- tetragonal RuBi₄I₂ (I4/m, No. 87): r2SCAN+D3(BJ) E_f -0.3 eV/atom
- orthorhombic La₂Cu₂AlInGa₄ (Pmm2, No. 25), +1.5% biaxial strain in the (100) plane: r2SCAN unit cell dimension a 4.261 angstrom, lattice constant b 4.380 angstrom, c-axis lattice parameter 10.89 angstrom, ρ_calc 6.749 g/cm3, average nearest-neighbour interatomic distance 2.624 angstrom, smallest first-neighbour distance of gallium 2.428 angstrom
- monoclinic TiPd₂Ag₄ (C2/m, No. 12): BEEF-vdW volume 17 A^3/atom
- trigonal ordered CdSe₀.₅Te₀.₅ (P3m1, No. 156): SG4 isotropic shear modulus μ (Hill approximation) 13.35 GPa, Young's modulus (Voigt–Reuss–Hill average) 36.47 GPa, C11 64.30 GPa, C12 38.03 GPa, C13 32.50 GPa
- YBr3 (P63/m): PBEsol electron effective mass m* 1.36 m_e
- Cs2CuTlF6 (Fm-3m): PBEsol density of electronic states g(E) within roughly 0.2 eV on either side of the Fermi level 0.290 states/eV per atom, spin polarisation in the vicinity of the Fermi level -70.05 %, maximum spin magnetic moment on a single atom 0.302 μB
- Mg2Cd3ZnO6 (P2/m): SevenNet-0 (machine-learned potential) volume 12 A^3/atom
- orthorhombic Ba₂Co₃O₅ (Immm, No. 71): r2SCAN E_f -1.8 eV/atom
- monoclinic FeCo₃Ni (P2₁/m, No. 11): HSE06 density of electronic states g(E) within roughly 0.2 eV on either side of the Fermi level 0.381 states/eV per atom, spin polarisation in the vicinity of the Fermi level -51.61 %, maximum spin magnetic moment on a single atom 3.216 μB
- tetragonal ordered In₀.₇₅Ga₀.₂₅Sb (I4̄2m, No. 121): r2SCAN ρ_calc 5.578 g/cm3, average nearest-neighbour interatomic distance 2.738 angstrom, unit cell dimension a 6.454 angstrom, c-axis lattice parameter 25.76 angstrom
- tetragonal ScRh₂CoB (P4/mmm, No. 123): PBEsol density of electronic states g(E) within roughly 0.2 eV on either side of the Fermi level 0.442 states/eV per atom, spin polarisation in the vicinity of the Fermi level -51.55 %, maximum spin magnetic moment on a single atom 0.798 μB
- tetragonal SrEu₄Mg (P4/mmm, No. 123): HSE06 aggregate shear-wave velocity VS 1.469 km s⁻¹, Debye temperature from elastic constants 134.0 K
- monoclinic MgSnAs₂O₈ (C2/m, No. 12): MACE-MPA-0+D3(BJ) (machine-learned potential) (remark: without LO-TO splitting) highest-frequency Γ mode without LO–TO splitting 911 1/cm
- B1 tantalum(IV) carbide: r2SCAN unit cell dimension a 4.468 angstrom, ρ_calc 14.37 g/cm3, average nearest-neighbour interatomic distance 2.234 angstrom, minimum distance from Ta to any other atom 2.234 angstrom [measured: a = 4.456 Å, density = 14.48 g/cm³ (theoretical (fully dense))]
- MoCu2 (I4/mmm): WC (remark: doubtful: it includes the strain energy of another functional's geometry) E_f 0.2 eV/atom
- Pb3Hf2S7 (I4/mmm): vdW-DF (remark: doubtful: it includes the strain energy of another functional's geometry) E_f -1.2 eV/atom
- orthorhombic ScGeTe₄ (Cmc2₁, No. 36), at 1.5 GPa: r2SCAN+rVV10 unit cell dimension a 3.912 angstrom, lattice constant b 15.63 angstrom, c-axis lattice parameter 11.13 angstrom, ρ_calc 6.128 g/cm3, average nearest-neighbour interatomic distance 2.732 angstrom
- Cs2NaInF6 (Fm-3m): MACE-MPA-0 (machine-learned potential) longitudinal sound speed in the polycrystalline material 3.454 km s⁻¹, aggregate shear-wave velocity VS 1.951 km s⁻¹, Debye temperature from elastic constants 243.9 K
- tetragonal Au₂ZnGa₃ (P4₂/mcm, No. 132): PBEsol+D3(BJ) density of electronic states g(E) within roughly 0.4 eV on either side of the Fermi level 0.349 states/eV per atom
- tetragonal TaCoRh₆ (P4/mmm, No. 123): mBEEF (remark: doubtful: it includes the strain energy of another functional's geometry) E_f -0.3 eV/atom
- InSb (Cmcm), at 2 GPa: AM05 calculated Eg 0.0 eV [measured: InSb (sphalerite, F-43m) at ambient pressure: band gap = 0.17 eV (300 K, direct)]
- orthorhombic PbHfSe₃ (Amm2, No. 38): PET-MAD-S 1.6 (machine-learned potential) E_f -1.0 eV/atom
- rhombohedral MgNb₂Pt₄Zn (R3̄m, No. 166): optB88-vdW (remark: doubtful: it includes the strain energy of another functional's geometry) E_f -0.6 eV/atom
- hexagonal Hf₆NiBi₂ (P6̄2m, No. 189): PBEsol E_f -0.3 eV/atom
- trigonal Ga₃Al₃P₄N₂ (P3m1, No. 156): r2SCAN bulk modulus B 108 GPa
- tetragonal SrMg₂Zn₂ (I4/mmm, No. 139): r2SCAN (remark: without LO-TO splitting) highest-frequency Γ mode without LO–TO splitting 240 1/cm
- monoclinic CoAl₂Ge₂ (C2/m, No. 12): r2SCAN density of electronic states g(E) within roughly 0.2 eV on either side of the Fermi level 0.318 states/eV per atom
- trigonal Co₆Pt₂SiGe₃ (P3m1, No. 156): PET-OMat-S (machine-learned potential) volume 13 A^3/atom
- cubic BaNbS₃ (Pm3̄m, No. 221), +1% biaxial strain in the (001) plane: AM05 density of electronic states g(E) within roughly 0.2 eV on either side of the Fermi level 0.290 states/eV per atom, strain energy Es 2.168 meV/atom, half-trace of the in-plane stress tensor (compression negative) 1.635 GPa
- tetragonal V₅W₂ (I4/mmm, No. 139): r2SCAN ρ_calc 10.48 g/cm3, average nearest-neighbour interatomic distance 2.622 angstrom, unit cell dimension a 3.062 angstrom, c-axis lattice parameter 21.05 angstrom, d_avg (V site to first-shell neighbours) 2.720 angstrom
- Zn2SnHfO6 (R3): r2SCAN electron effective mass m* 0.31 m_e
- Sn3Cl4Br2 (P-3m1): SCAN+rVV10 E_f -1.0 eV/atom